Calculated properties

HSE03 gives a (1 0 0)-oriented surface of TaNbWSi<sub>6</sub> (Fmm2, #42) (6.9 Å thin film) a mean density of states in a window of roughly ±0.2 eV centred on E<sub>F</sub> of 0.465 states/eV per atom.
DFT (PBEsol) predicts that disilicon carbide (I4<sub>1</sub>/amd, #141) has a mean density of states in a window of roughly ±0.2 eV centred on E<sub>F</sub> of 0.218 states/eV per atom.